Simulation summary

[LDA on r²SCAN+rVV10 geometries] isolated slab with 6 metal-atom layers built from bulk non-polar Pbcn HfO2 in the (001) orientation, 1 adsorbed H2O per face per 28 Å² surface unit cell, indices based on a 4.9 × 5.7 × 5.2 Å unit cell (remark: not checked against measurements): energy measured from the monoclinic (P21/c) bulk and a reservoir of free H2O at 0 K = 374.3 meV per cation, parent-crystal ΔE vs. bulk monoclinic (P21/c) = 184.9 meV per cation
[r²SCAN on r²SCAN+rVV10 geometries] free-standing ZrO2 slab (parent phase: monoclinic P21/c, orientation: (110), cation layers: 8), adsorbate density 1 H2O/39 Å² on each face (remark: not checked against measurements): energy measured from the monoclinic (P21/c) bulk and a reservoir of free H2O at 0 K = 224.3 meV per cation
[r²SCAN+rVV10] t-Hf0.5Zr0.5O2 (101) slab in vacuum (P42/nmc, 6 cation layers), indexed with a = 3.6 Å, b = 3.6 Å, c = 5.2 Å, alternating Hf/Zr layers, coverage of 2 H2O per 45 Å² surface cell on each side (remark: not checked against measurements): energy measured from the monoclinic (P21/c) bulk and a reservoir of free H2O at 0 K = 196.1 meV per cation, parent-crystal ΔE vs. bulk monoclinic (P21/c) = 94.9 meV per cation